According to transition-state theory on r2SCAN+rVV10, the reaction Si-C + H2 → Si-H + H-C of one molecule with one Si-C bond in a-SiCN:H (21 at.% H, Si46N32C26H28) (one bond selected for low ETS, r = 2.09 Å, θ(Si–C–X) = 101°/111°/129°, nearest neighbors of attacked Si: 2 N and 2 C, of leaving C: 1 H and 3 Si) (remark: not checked against measurements; the glass is a bond-switching model; other bonds change too; this glass's gap and easiest reactions may be those of defects; no tunnelling or back reaction) has a lg k at 400 °C (rate constant k in s⁻¹, reactant molecule already beside the bond) of 7.2, a log10 of the rate in s⁻¹, normalized per bond, at the equilibrium gas loading for 1 bar and 400 °C of -5.9, a lg k at 900 °C (rate constant k in s⁻¹, reactant molecule already beside the bond) of 9.4 and a log10 of the rate in s⁻¹, normalized per bond, at the equilibrium gas loading for 1 bar and 900 °C of -0.7.

According to transition-state theory on r2SCAN+rVV10, the reaction Ti-O + NH3 → Ti-NH2 + H-O of one molecule with one Ti-O bond in amorphous TiSi2O6 network (for cleavage of one 1.82 Å bond selected for a low transition-state energy, where the attacked Ti has 4 O neighbors and the departing O has 2 Ti neighbors, with an Ti–O–Ti angle of 131°) (remark: not checked against measurements; a learned potential made the glass; other bonds change too; may be several orders of magnitude too high; the search is unsure in glasses with a metal; a higher saddle may lie on the way; no tunnelling or back reaction) has a lg k at 25 °C (rate constant k in s⁻¹, reactant molecule already beside the bond) of -1.5 and a log10 of the rate in s⁻¹, normalized per bond, at the equilibrium gas loading for 1 bar and 25 °C of -1.5.

According to rev-vdW-DF2 + harmonic transition-state theory, N diffusion into the Ru(10-11) surface (weakest-bound N_ads of 7 per cell (10.6 atoms nm⁻²), starting in the first 2.15 Å below the surface and ending 2.15–4.3 Å below it, both at minimum-energy sites, coadsorbates staying on the surface) (remark: not checked against measurements) has a log10 k (k in s⁻¹) at 200 °C of -1.5, a log10 k (k in s⁻¹) at 300 °C of 1.1 and a log10 k (k in s⁻¹) at 400 °C of 2.9.

At the transition-state theory on r2SCAN+rVV10 level, the reaction Ge-S + HBr → Ge-Br + H-S of one molecule with one Ge-S bond in amorphous GeS2 network (one typical bond, r = 2.22 Å, θ(Ge–S–Ge) = 106°, nearest neighbors of attacked Ge: 4 S, of leaving S: 2 Ge) (remark: not checked against measurements; a learned potential made the glass; may be several orders of magnitude too high; the highest of 2 saddles; no tunnelling or back reaction) shows a lg k at 25 °C (rate constant k in s⁻¹, reactant molecule already beside the bond) of -4.0 and a log10 of the rate in s⁻¹, normalized per bond, at the equilibrium gas loading for 1 bar and 25 °C of -6.1.

At the r2SCAN+rVV10 + harmonic transition-state theory on rescaled rev-vdW-DF2 geometries and vibrations level, inward migration of F at the NiSi2(111) surface with Si termination (most weakly bound F adatom at a coverage of 5.9 atoms/nm² (3 per cell), the rest remaining adsorbed, from its most stable surface site to its most stable subsurface site within 2.58 Å of the surface) (remark: not checked against measurements; a whole plane shifted sideways, so it may depend on the slab's size; the saddle leads to a state with another adatom moved) shows a log10 k (k in s⁻¹) at 200 °C of -36.5, a log10 k (k in s⁻¹) at 300 °C of -28.0 and a log10 k (k in s⁻¹) at 400 °C of -22.1.

At the transition-state theory on r2SCAN+rVV10 level, the reaction Ge-Se + NH3 → Ge-NH2 + H-Se of one molecule with one Ge-Se bond in amorphous GeSe network (one typical bond, r = 2.4 Å, θ(Ge–Se–Ge) = 98°, nearest neighbors of attacked Ge: 4 Se, of leaving Se: 2 Ge) (remark: not checked against measurements; a learned potential made the glass; other bonds change too; may be several orders of magnitude too high; includes the molecule's move from another atom, where it may react more easily; a higher saddle may lie on the way; no tunnelling or back reaction) shows a lg k at 25 °C (rate constant k in s⁻¹, reactant molecule already beside the bond) of -8.7.

According to transition-state theory on r2SCAN+rVV10, the reaction B-C + CH3OH → B-OCH3 + H-C of one molecule with one B-C bond in a-SiBCN containing 8 at.% H (Si28B24N54C8H10 cell) (one 1.53 Å B-C bond singled out for a low TS, attacked B center bearing 2 N and 1 C, outgoing C attached to 2 B and 2 Si with its other bonds 86°, 113° and 129° from the one that breaks) (remark: not checked against measurements; the glass is a bond-switching model; this glass's gap and easiest reactions may be those of defects; no tunnelling or back reaction) has a lg k at 400 °C (rate constant k in s⁻¹, reactant molecule already beside the bond) of 1.1, a log10 of the rate in s⁻¹, normalized per bond, at the equilibrium gas loading for 1 bar and 400 °C of -3.8, a lg k at 900 °C (rate constant k in s⁻¹, reactant molecule already beside the bond) of 5.5 and a log10 of the rate in s⁻¹, normalized per bond, at the equilibrium gas loading for 1 bar and 900 °C of -0.4.

According to r2SCAN+rVV10 + harmonic transition-state theory on rescaled rev-vdW-DF2 geometries and vibrations, outward diffusion of H at the Co/Si-terminated CoSi2(110) surface (the most weakly bound atom of an adsorbed layer of 9.9 H atoms/nm² (8 per cell), with the others left on the surface, from its most stable site 2.15 to 4.3 Å deep to that up to 2.15 Å deep, no tunneling) (remark: not checked against measurements) has a log10 k (k in s⁻¹) at 200 °C of 11.3, a log10 k (k in s⁻¹) at 300 °C of 11.6 and a log10 k (k in s⁻¹) at 400 °C of 11.8.

According to RPBE + harmonic transition-state theory on rescaled rev-vdW-DF2 geometries and vibrations, inward migration of Cl at the Ni-terminated (100) surface of δ-Ni2Si (axes b < a < c, 1.9 Cl atoms/nm², from its most stable site on the surface to that 2.15 to 4.3 Å deep) (remark: not checked against measurements; a whole plane shifted sideways, so it may depend on the slab's size; the saddle leads to a state with a displaced host atom) has a log10 k (k in s⁻¹) at 200 °C of -66.3, a log10 k (k in s⁻¹) at 300 °C of -52.6 and a log10 k (k in s⁻¹) at 400 °C of -42.9.

At the rev-vdW-DF2 + harmonic transition-state theory level, subsurface H migration toward the (100) surface of Rh (most weakly held atom of an adsorbed H layer, 15.5 atoms per nm² (9 per cell), remainder left on the surface, deeper minimum (2.15–4.3 Å) to shallower minimum (≤ 2.15 Å), both lowest-energy sites, tunneling ignored) (remark: not checked against measurements) shows a log10 k (k in s⁻¹) at 200 °C of 7.0, a log10 k (k in s⁻¹) at 300 °C of 8.0 and a log10 k (k in s⁻¹) at 400 °C of 8.7.

At the transition-state theory on r2SCAN+rVV10 level, the reaction Si-O + HCl → Si-Cl + H-O of one molecule with one Si-O bond in BPSG (Si28B6P4O75 model, Si:B:P = 14:3:2) (at one 1.6 Å bond selected for low product energy, attacked Si coordinated by 4 O, leaving O by 1 B and 1 Si, Si–O–B angle 140°) (remark: not checked against measurements; the glass is a bond-switching model; may be several orders of magnitude too high; rough, as the saddle's unstable mode wasn't resolved; no tunnelling or back reaction) shows a lg k at 25 °C (rate constant k in s⁻¹, reactant molecule already beside the bond) of -21.0 and a log10 of the rate in s⁻¹, normalized per bond, at the equilibrium gas loading for 1 bar and 25 °C of -21.8.

At the transition-state theory on r2SCAN+rVV10 level, the reaction P-O + HBr → P-Br + H-O of one molecule with one P-O bond in PSG with a cation fraction P/(P + Si) of 1/9 (model Si32P4O74) (one typical scissile bond of 1.56 Å, first coordination shell of the attacked P: 4 O, of the leaving O: 1 P and 1 Si subtending 127°) (remark: not checked against measurements; the glass is a bond-switching model; other bonds change too; may be several orders of magnitude too high; the highest of 2 saddles; a higher saddle may lie on the way; no tunnelling or back reaction) shows a lg k at 25 °C (rate constant k in s⁻¹, reactant molecule already beside the bond) of -32.3 and a log10 of the rate in s⁻¹, normalized per bond, at the equilibrium gas loading for 1 bar and 25 °C of -36.1.